Calculated properties

HISS predicts that H interstitial in low-density amorphous InGaZnO4 (4.75 g/cm³) (168-atom sample no. 1, Fermi level at the conduction band minimum, against ½H2) (remark: a learned potential made the glass; not checked against measurements; includes a lasting rearrangement of the glass) has a defect formation energy at the lowest-energy site (q = -1, OH beside two trapped electrons) of -0.41 eV.